compound; symmetry; system; functional; remark; result
0.463 at.% Ga-substituted Si (Fd-3m, impurity density 2.3×10²⁰ cm⁻³); -; periodic array of neutral dopants, at the undoped r2SCAN lattice, no spin-orbit coupling; TASK on r2SCAN geometries; not checked against measurements; "Fermi level below the valence band edge (undoped host with as many holes in rigid bands) 0.133 eV; density of states at the Fermi level (undoped host with as many holes in rigid bands) 2.7e+21 per eV per cm³"
gas-phase dissociative electron attachment e⁻ + TiCp(NH2) → Ti(NH2) + Cp⁻; -; -; r2SCAN-D4//ωB97X-D3(BJ); not checked against measurements; thermochemical threshold energy at 0 K 2.55 eV
Rh(PF3)2(a) + AlH3Cl(a) → RhH(PF3)2(a) + AlH2Cl(a) on a Rh(111) surface; -; -; optB88-vdW//rev-vdW-DF2; "this method puts whole depositions too far uphill; a bond is so stretched that an adsorbate may be little more than its pieces; a ligand is bound by another atom than usual"; reaction energy (each species adsorbed separately) -0.13 eV
amorphous GaZnO_x (Ga/Zn = 1/2); -; "O atom (bonded to 1 Ga and 3 Zn; 3.18 Å from the defect) at interstitial H (charge -1; as a hydroxyl; nearest metals Ga at 2.3 Å, Zn at 2.4 Å, Ga at 2.7 Å, Ga at 2.8 Å and Zn at 2.9 Å)"; LAK on r2SCAN geometries; "such values missed their lab check; a learned potential made the glass; metals trap two of the electrons, and in HSE06 such forms are almost never as stable as charge +1; the sign means little, as η is near 1"; quadrupole coupling C_Q of ¹⁷O -2.80 MHz
bare TiN(100); -; inhibitor layer of 3-hexyne (bound by hexyne → C6H9* + ½ H2), 1.78 nm² cell, 0.6 molecules per nm²; r2SCAN+rVV10; its electronic state is in doubt; work function 2.95 eV
amorphous In-Zn oxide (In:Zn = 1:2); -; "In atom (neighbours O at 2.14, 2.16, 2.17, 2.18, 2.24 and 2.31 Å; nearest metal Zn at 3.04 Å; 4.23 Å from the defect) at interstitial H (charge 0; as H on metal; nearest metals Zn at 1.7 Å, In at 2.1 Å, In at 2.5 Å, Zn at 2.9 Å and Zn at 3.0 Å)"; HSE06 on r2SCAN geometries; "a learned potential made the glass; the structure isn't a minimum in HSE06; this form is never the stable one in HSE06"; "net s spin on the atom (in its PAW sphere) -0.002 electrons; net p spin on the atom (in its PAW sphere) 0.000 electrons; net d spin on the atom (in its PAW sphere) 0.001 electrons"
gas-phase dissociative ionization e⁻ + HfCp2(OH) → HfCp2⁺ + OH + 2 e⁻; -; -; r2SCAN-D4//ωB97X-D3(BJ); not checked against measurements; thermochemical threshold energy at 0 K 10.82 eV
Chevrel phase LiMo6S8; -; -; DFT-r2SCAN; -; "lattice constant a (hexagonal axes) 9.344 Å; lattice constant c (hexagonal axes) 10.868 Å"
pair of neutral Sr and Tc atoms in vacuum; -; lowest electronic state found, the interaction energy over the bare nuclei's repulsion; scalar-relativistic r2SCAN; "not checked against measurements; r2SCAN's free Tc atom has a configuration that isn't the lowest in CCSD(T)"; "screening function (1.6 Å apart) 0.000731; screening function (1.8 Å apart) 0.000258; screening function (2 Å apart) 5.12e-05; screening function (2.2 Å apart) -5.07e-05; screening function (2.4 Å apart) -0.000104"
Zn/Hf co-substituted GaN in the layered hexagonal phase, kept flat, with cation-site fractions of 8.33% and 8.33%, respectively; -; stress-free, one quasi-random Ga40Zn4Hf4N48 cell; r2SCAN+rVV10; the same calculation in HSE06 missed its lab check; theoretical band gap (counting any defect levels) 1.71 eV
gaseous Rh(allyl)3; -; name: tris(allyl)rhodium; ωB97M-V//ωB97X-D3(BJ); not checked against measurements; "vertical ionization energy 7.69 eV; adiabatic ionization energy 7.00 eV; adiabatic electron affinity (the anion is rearranged) 0.09 eV; anion vertical detachment energy (the anion is rearranged) 1.42 eV"
reaction Ti(N(CH3)2)4* → Ti(CH3NCH2)(N(CH3)2)3* + H* on Al-terminated Al3Ti(110); -; -; r2SCAN+rVV10//rev-vdW-DF2; "the same calculation in rev-vdW-DF2 missed its lab check; the barrier may be too low, as DFT didn't follow the whole path"; "activation barrier from the adsorbed reactant 1.39 eV; energy of the transition state relative to the gas-phase reactant -0.31 eV"
Al(CH3CH(CH2)CH3)F(ads) → Al(CH3CH(CH2)CH3)(ads) + F(ads) on γ-TiAl(110) (Al termination); -; -; RPBE//rev-vdW-DF2; -; activation barrier from the adsorbed reactant 0.32 eV
RuO(chd) adsorbed on Ru(0001); -; chd: 1,3-cyclohexadiene; rev-vdW-DF2; -; "net Bader charge on the adsorbate -0.68 e; work function change on adsorption (one adsorbate per 1.02 nm²) -0.90 eV; highest harmonic wavenumber of the adsorbate 3001 cm-1"
diamond cubic Si; Fd-3m; N on Si's site next to Se on Si's site, charge +1, C3v symmetry; HSE06 at r2SCAN's lattice; -; mean distance from N to 3 Si neighbours (for the defect's N, 64-site cell) 1.836 Å
Si3Ge (P-4m2) with P on 0.694% of the Si sites (2.5×10²⁰ cm⁻³); -; ordered alloy, periodic array of neutral dopants, site beside 4 Si, at the undoped r2SCAN lattice, site symmetry -42m, no spin-orbit coupling; TASK on r2SCAN geometries; "the same calculation in HSE06 missed its lab check; another form is close in energy, and other methods may prefer it"; theoretical change in the band gap on doping (between the host-like band edges) -0.011 eV
titanium nitride Ti2N; P42/mnm; Al dissolved, rich limits set by the pure elements or spontaneous vacancies, ignoring other compounds; PBEsol on r2SCAN geometries; the same calculation in r2SCAN missed its lab check; "equilibrium activation energy of diffusion by Ti vacancies, from its most stable site (Ti-rich) 6.20 eV; equilibrium activation energy of diffusion by Ti vacancies, from its most stable site (N-rich) 3.99 eV"
[Cu(CH2N5)2]⁻(aq); -; "linear, singlet, ligand bound by 2 ring N; ligand, in any protonation state: 5-aminotetrazolate"; B3LYP-D4/C-PCM with no outer waters; -; bond length from Cu to the ligand's ring N 1.882 Å
Pd(111) substrate with a pseudomorphic Fe coating; -; 2 monolayers; r2SCAN+rVV10; the slab's magnetism may be an artefact; "work function 4.37 eV; shortest distance from the first layer to substrate Pd 2.58 Å; Bader charge per atom of the first layer 0.31 e; magnitude of the top layer's Hirshfeld spin moment per atom 3.08 μB; top layer's d-band centre relative to the Fermi level -1.36 eV"
third transition state in the aqueous cleavage of the Si-N bond of Si(NH2)3-NH2 (a cluster model of silicon nitride) by water (helped by ethylenediamine); -; "3 further explicit waters, etchant at 1 mol/L, associative path; at this point: Si-N breaks"; ωB97M-V/SMD//B3LYP-D4; -; "Si-N Wiberg bond order (bond to the leaving group) 0.20; intrinsic atomic orbital charge on the central Si 1.74 e; intrinsic atomic orbital charge on the leaving N -0.81 e"
one Cl atom on free-standing pristine monolayer h-BN; -; -; rev-vdW-DF2 on r2SCAN+rVV10 geometries; barely checked against measurements; "binding energy (at its deepest site, against the free atom, positive if bound) 0.74 eV; energy relative to ½ Cl2 (at its deepest site) 0.67 eV"
Ti at the Σ7 (321)[-111] symmetric tilt grain boundary in fcc Ir; -; substituting for Ir 3.5 Å from the boundary plane, one solute atom per 0.83 nm²; DFT-r2SCAN; this method missed its lab check; segregation energy from a substitutional site in bulk Ir (negative if bound) 0.05 eV
interstitial H at the metastable form of the coincidence interface of C54 TiSi2(001) with N-terminated wurtzite AlN(000-1); -; one solute atom per 0.79 nm², matched at 4:9 surface cells, rotated by 0.1°, AlN strained by 2.5% and 1.9%, with a the shortest axis and c the longest; DFT-r2SCAN; "not checked against measurements; an idealized interface, with no sites tried inside the AlN; the clean interface may be only metastable; the conductor would break within itself first; includes a transfer of charge that parted faces wouldn't have"; free-surface segregation energy from an interstitial site in bulk TiSi2 (negative if bound) (solute on the AlN fracture surface) -2.98 eV
solution-phase reaction Si(CH3)3(OSiF3) + H3PO4 → Si(OH)(CH3)3 + SiF3(OP(O)(OH)2) with water as the solvent; -; undissociated molecules at 1 mol/L in pure water, no explicit solvent; PBE0-D3(BJ)/SMD//B3LYP-D4; checked against only a few measurements; Gibbs energy of reaction at 25 °C 37.1 kJ/mol
O_i in the Ru(0001)-electrode/amorphous SiO2/Ru(0001)-electrode stack with 1.1 nm⁻² of excess O; -; 3.5 Å inside the electrode from interface 1, 10.5×10¹³ per cm²; LAK; one site in one model; Bader charge of the O atom -1.02 e
gaseous Zn(MeCp)2⁺; -; doublet, cation of: bis(methylcyclopentadienyl)zinc; ωB97X-D3(BJ); -; zero-point energy 6.059 eV
beta-Si3N4; -; C at an interstitial site, net spin 0 μB at charge +4 and 1 μB at charge +3; HISS; an unsure charge correction; "mass-weighted displacement ΔQ between the charge states (+4/+3) 1.38 amu^½ Å; largest displacement of an atom between the charge states (+4/+3) 0.24 Å"
the gas-phase dissociative ionization e⁻ + NCl2 → NCl + Cl⁺ + 2 e⁻; -; -; CCSD(T)//ωB97X-D3(BJ); not checked against measurements; thermochemical threshold energy at 0 K 14.78 eV
reaction C6H6* → CHCHCHCHCHCH* on Cu(111); -; -; RPBE//rev-vdW-DF2; -; energy of the transition state relative to the gas-phase reactant 3.24 eV
an N vacancy near the interface of SiO2 on the polar faces of Al0.25Ga0.75N; -; 1.3 Å into the Al0.25Ga0.75N from interface 1, the metal face, (0001), of Al0.25Ga0.75N against SiO2, total charge +1, reaction: the N vacancy + H2 → 2 H on its cations; HISS + transition-state theory with a kT/h prefactor; "one path at one site in one model; not checked against measurements"; "log10 of the zero-point-corrected forward rate per second (at 125 °C) -2.6; log10 of the zero-point-corrected forward rate per second (at 400 °C) 4.0; log10 of the zero-point-corrected reverse rate per second (at 125 °C) -10.6; log10 of the zero-point-corrected reverse rate per second (at 400 °C) -0.8"
F-doped silicon oxide (SiOF) with 7 at.% F (amorphous Si36F8O68 model); -; reaction Si-F + H2 → Si-H + HF of one molecule with one Si-F bond, at one 1.58 Å bond picked as typical, with the attacked Si bonded to F at 1.58, O at 1.60, O at 1.61 and O at 1.61 Å, and the leaving F to 1 Si; PBE0-D3(BJ) on r2SCAN+rVV10 geometries; "barely checked against measurements; the glass is a bond-switching model; probably about 0.2 eV too low, to judge by coupled cluster on molecules"; "transition-state energy (relative to the free gas and the empty glass) 2.55 eV; activation barrier (from the molecule's lowest state beside the bond) 2.67 eV"
hafnium chloride HfCl3; P63/mcm; -; optB88-vdW//rev-vdW-DF2; "not checked against measurements; has imaginary modes; open d shells are described poorly without a U"; harmonic enthalpy of formation at 298 K (from solid Hf and Cl2 gas at 1 bar) -1.911 eV/atom